DFT results

r²SCAN+rVV10 on rescaled r²SCAN geometries predicts that interstitial C in Ti in P63/mmc (most stable site, C next to 6 Ti, C taken from diamond) (remark: the same calculation in r2SCAN missed its lab check on heats of solution) has an energy of solution ΔE_sol (ZPE not included) of -1.94 eV.
r²SCAN gives O at the Rh/TiN coincidence phase boundary with (111) planes facing each other and Ti-terminated TiN (one solute atom per 1.00 nm², matched at 16:13 surface cells, rotated by 13.9°, TiN strained by -0.4% and -0.4%) (remark: not checked against measurements; an idealized interface, with no sites tried inside the TiN) a solute trapping energy at the most stable trap site relative to an interstitial site in bulk Rh, negative if trapped of -2.79 eV.
r²SCAN-D4/SMD//B3LYP-D4 gives the aqueous cleavage of the Si-N bond of Si(OH)3-NHSiH3 (a cluster model of silicon nitride) by water (helped by NH4⁺) (3 further explicit waters, etchant at 1 mol/L, associative path) (remark: this method missed its lab check) a Gibbs free energy of the product complex relative to the separated reactants at 25 °C of -17.6 kJ mol⁻¹.
HSE06 on r²SCAN geometries predicts that an O atom (bonded to 2 Ga and 2 Zn; 2.40 Å from the defect) at an O vacancy holding one H (charge +1; as H on metal; the missing O was bonded to 3 Ga; nearest metals Ga at 1.8 Å, Ga at 2.0 Å, Ga at 2.2 Å, Ga at 3.1 Å and Zn at 3.1 Å) in amorphous indium gallium zinc oxide with an atomic ratio of In:Ga:Zn = 1:4:1 (remark: such values missed their lab check; a learned potential made the glass) has a ¹⁷O NMR quadrupolar coupling parameter C_Q of 3.99 MHz.